{"compound": "C4H6CuN3", "space_group": "I-42d", "method": "r2SCAN+rVV10", "electron occupation of the 3d subshell per copper atom": 9.7, "centre of gravity of the occupied Cu 3d states with respect to the top of the valence band [eV]": -1.34, "electron occupation of the 2p subshell per carbon atom": 2.7, "centre of gravity of the occupied C 2p states with respect to the top of the valence band [eV]": -6.86, "electron occupation of the 2p subshell per nitrogen atom": 3.6, "centre of gravity of the occupied N 2p states with respect to the top of the valence band [eV]": -6.19}
{"compound": "barium zinc antimonide BaZn2Sb2", "space_group": "Pnma", "method": "r2SCAN+rVV10", "electron occupation of the 5p subshell per antimony atom": 4.7, "centre of gravity of the occupied Sb 5p states with respect to the top of the valence band [eV]": -2.80}
{"compound": "Na3LiHf2O6", "space_group": "C2/m", "method": "r²SCAN", "electron occupation of the 5d subshell per hafnium atom": 1.8, "centre of gravity of the occupied Hf 5d states with respect to the top of the valence band [eV]": -2.58, "electron occupation of the 2p subshell per oxygen atom": 5.1, "centre of gravity of the occupied O 2p states with respect to the top of the valence band [eV]": -1.52}
{"compound": "FeCo3", "space_group": "P4/mmm", "method": "r²SCAN", "electron occupation of the 3d subshell per iron atom": 6.7, "Fe 3d-band center vs. E_F (occupied states) [eV]": -2.82, "electron occupation of the 3d subshell per cobalt atom": 7.8, "Co 3d-band center vs. E_F (occupied states) [eV]": -2.86}
{"compound": "Mg-V-Rh compound MgVRh", "space_group": "I4/mmm", "method": "r²SCAN", "electron occupation of the 3d subshell per vanadium atom": 3.9, "V 3d-band center vs. E_F (occupied states) [eV]": -2.34, "electron occupation of the 4d subshell per rhodium atom": 8.5, "Rh 4d-band center vs. E_F (occupied states) [eV]": -3.30}
{"compound": "LaGa2", "space_group": "I41/amd", "method": "r²SCAN", "electron occupation of the 5d subshell per lanthanum atom": 2.0, "La 5d-band center vs. E_F (occupied states) [eV]": -1.68, "electron occupation of the 4f subshell per lanthanum atom": 0.1, "La 4f-band center vs. E_F (occupied states) [eV]": -1.34, "electron occupation of the 4s subshell per gallium atom": 1.0, "Ga 4s-band center vs. E_F (occupied states) [eV]": -6.51}
{"compound": "Sr4PdAg2", "space_group": "C2/m", "method": "r²SCAN", "electron occupation of the 4d subshell per palladium atom": 9.8, "Pd 4d-band center vs. E_F (occupied states) [eV]": -2.81, "electron occupation of the 4d subshell per silver atom": 9.9, "Ag 4d-band center vs. E_F (occupied states) [eV]": -4.97}
{"compound": "scandium gallium telluride ScGaTe3", "space_group": "Pnma", "method": "r2SCAN+rVV10", "electron occupation of the 3d subshell per scandium atom": 1.7, "centre of gravity of the occupied Sc 3d states with respect to the top of the valence band [eV]": -2.30, "electron occupation of the 4s subshell per gallium atom": 1.1, "centre of gravity of the occupied Ga 4s states with respect to the top of the valence band [eV]": -7.35, "electron occupation of the 4p subshell per gallium atom": 2.0, "electron occupation of the 5s subshell per tellurium atom": 1.7}
{"compound": "platinum bismuth antimonide Pt3Bi2Sb", "space_group": "Cmcm", "method": "r²SCAN", "electron occupation of the 5s subshell per antimony atom": 1.7, "Sb 5s-band center vs. E_F (occupied states) [eV]": -9.83, "electron occupation of the 5p subshell per antimony atom": 3.1, "Sb 5p-band center vs. E_F (occupied states) [eV]": -4.29}
{"compound": "Ta3SeI4Br3", "space_group": "P3m1", "method": "r2SCAN+rVV10", "electron occupation of the 4p subshell per bromine atom": 5.2, "centre of gravity of the occupied Br 4p states with respect to the top of the valence band [eV]": -4.40}
{"compound": "MnGeO", "space_group": "P1", "method": "r²SCAN", "electron occupation of the 3d subshell per manganese atom": 5.3, "Mn 3d-band center vs. E_F (occupied states) [eV]": -3.10, "electron occupation of the 4s subshell per germanium atom": 1.6, "Ge 4s-band center vs. E_F (occupied states) [eV]": -7.84, "electron occupation of the 4p subshell per germanium atom": 2.4, "Ge 4p-band center vs. E_F (occupied states) [eV]": -3.59}
{"compound": "Mg-In-Ga compound Mg3In4Ga2", "space_group": "C2/c", "method": "r²SCAN", "electron occupation of the 4p subshell per gallium atom": 2.5, "Ga 4p-band center vs. E_F (occupied states) [eV]": -3.29}
{"compound": "RbSO2Br", "space_group": "Pmmn", "method": "r2SCAN+rVV10", "electron occupation of the 2p subshell per oxygen atom": 4.8, "centre of gravity of the occupied O 2p states with respect to the top of the valence band [eV]": -4.21}
{"compound": "La-Rh-Bi compound La5Rh2Bi", "space_group": "I4/mcm", "method": "r²SCAN", "electron occupation of the 5d subshell per lanthanum atom": 2.1, "La 5d-band center vs. E_F (occupied states) [eV]": -1.90, "electron occupation of the 4f subshell per lanthanum atom": 0.2, "La 4f-band center vs. E_F (occupied states) [eV]": -1.71, "electron occupation of the 4d subshell per rhodium atom": 8.3, "Rh 4d-band center vs. E_F (occupied states) [eV]": -2.53}
{"compound": "Sn4Sb3Se", "space_group": "Cmmm", "method": "r2SCAN+rVV10", "electron occupation of the 5s subshell per tin atom": 1.6, "Sn 5s-band center vs. E_F (occupied states) [eV]": -6.77, "electron occupation of the 5p subshell per tin atom": 2.2, "electron occupation of the 5s subshell per antimony atom": 1.6, "Sb 5s-band center vs. E_F (occupied states) [eV]": -9.30, "electron occupation of the 5p subshell per antimony atom": 3.4}
{"compound": "gallium aluminum antimonide GaAl4Sb5", "space_group": "Imm2", "method": "r2SCAN+rVV10", "electron occupation of the 4s subshell per gallium atom": 1.1, "centre of gravity of the occupied Ga 4s states with respect to the top of the valence band [eV]": -6.76, "electron occupation of the 4p subshell per gallium atom": 2.0, "electron occupation of the 3p subshell per aluminum atom": 1.9, "electron occupation of the 5s subshell per antimony atom": 1.4, "centre of gravity of the occupied Sb 5s states with respect to the top of the valence band [eV]": -9.50}
{"compound": "SrLa3Co2Ti2O12", "space_group": "C222", "method": "r2SCAN+U", "electron occupation of the 5d subshell per lanthanum atom": 1.1, "La 5d-band center vs. E_F (occupied states) [eV]": -3.84, "electron occupation of the 4f subshell per lanthanum atom": 0.2, "La 4f-band center vs. E_F (occupied states) [eV]": -2.69, "electron occupation of the 3d subshell per cobalt atom": 6.9, "Co 3d-band center vs. E_F (occupied states) [eV]": -4.22}
{"compound": "Ni-Rh-Al compound NiRhAl2", "space_group": "P4/mmm", "method": "r²SCAN", "electron occupation of the 3d subshell per nickel atom": 9.0, "Ni 3d-band center vs. E_F (occupied states) [eV]": -2.32, "electron occupation of the 4d subshell per rhodium atom": 8.5, "Rh 4d-band center vs. E_F (occupied states) [eV]": -3.61, "electron occupation of the 3p subshell per aluminum atom": 2.2, "Al 3p-band center vs. E_F (occupied states) [eV]": -4.64}
{"compound": "barium rhodium phosphide BaRhP", "space_group": "Cmce", "method": "r²SCAN", "electron occupation of the 5p subshell per barium atom": 6.0, "Ba 5p-band center vs. E_F (occupied states) [eV]": -13.87, "electron occupation of the 4d subshell per rhodium atom": 8.5, "Rh 4d-band center vs. E_F (occupied states) [eV]": -2.94, "electron occupation of the 3p subshell per phosphorus atom": 4.0, "P 3p-band center vs. E_F (occupied states) [eV]": -3.64}
{"compound": "NiTeS", "space_group": "P3m1", "method": "r2SCAN+rVV10", "electron occupation of the 3p subshell per sulfur atom": 4.6, "S 3p-band center vs. E_F (occupied states) [eV]": -3.94}
{"compound": "Pb4SnTeS4", "space_group": "R3m", "method": "r2SCAN+rVV10", "electron occupation of the 5s subshell per tellurium atom": 1.7, "centre of gravity of the occupied Te 5s states with respect to the top of the valence band [eV]": -11.15, "electron occupation of the 5p subshell per tellurium atom": 4.4, "centre of gravity of the occupied Te 5p states with respect to the top of the valence band [eV]": -2.52, "electron occupation of the 3p subshell per sulfur atom": 4.7, "centre of gravity of the occupied S 3p states with respect to the top of the valence band [eV]": -3.00}
{"compound": "C28H32N2O4S4", "space_group": "P-1", "method": "r2SCAN+rVV10", "electron occupation of the 2p subshell per nitrogen atom": 3.4, "centre of gravity of the occupied N 2p states with respect to the top of the valence band [eV]": -4.32, "electron occupation of the 3p subshell per sulfur atom": 2.8, "centre of gravity of the occupied S 3p states with respect to the top of the valence band [eV]": -3.39}
{"compound": "Pd-Cu-Bi compound Pd15CuBi4", "space_group": "P4/mmm", "method": "r²SCAN", "electron occupation of the 4d subshell per palladium atom": 9.4, "Pd 4d-band center vs. E_F (occupied states) [eV]": -2.79, "electron occupation of the 3d subshell per copper atom": 9.8, "Cu 3d-band center vs. E_F (occupied states) [eV]": -1.90, "electron occupation of the 6s subshell per bismuth atom": 1.7, "Bi 6s-band center vs. E_F (occupied states) [eV]": -11.46}
{"compound": "Sc6BiSb3As2", "space_group": "C2/m", "method": "r²SCAN", "electron occupation of the 4p subshell per arsenic atom": 4.1, "As 4p-band center vs. E_F (occupied states) [eV]": -2.85}